Computed values

BeLiN (space group No. 14) was studied in DFT-r2SCAN, where its elastic constant (C46) equals -40.2 GPa.